Calculated properties

Within DFT (PBE), HfIr2Ge [P6_3/mmc] is found to have a V/N of 16.9 Å3/atom.
Within r2SCAN meta-GGA, NbAl5 [P4/nmm] is found to have a V/N of 15.9 Å3/atom.